Computed values

When Ca3Ag2F8 (space group P2/m) is calculated with GGA-PBEsol, the calculated direct gap Eg,dir is 2.221 eV.
When the (100) surface of indium tin telluride (In4SnTe5) (space group I4/mmm) (4.4 Å thick film) is calculated with optB88-vdW, the calculated direct gap Eg,dir is 0.821 eV.